* SSb2SeTe (R3m), biaxially strained by +0.75% in the (0001) plane: PET-MAD-S 1.6+D3(BJ) (machine-learned potential) E(ε) − E(0) 0.682 meV/atom, mean in-plane stress σ∥ (positive = tensile) 0.541 GPa
* strontium copper nickel arsenide (SrCuNiAs2) (I-4m2), biaxially strained by +1.5% in the (110) plane: PET-OMat-S (machine-learned potential) E(ε) − E(0) 2.467 meV/atom, mean in-plane stress σ∥ (positive = tensile) 1.387 GPa